With r2SCAN+rVV10, we obtain for a Cu monomer on a pseudomorphic Pd monolayer supported on Cu(100) (remark: this method missed its lab check on metal adatoms; the adatom is partly embedded, or the surface buckles under it; the added element's arrangement is assumed) an adsorption energy relative to the free atom (negative = bound) of -3.662 eV.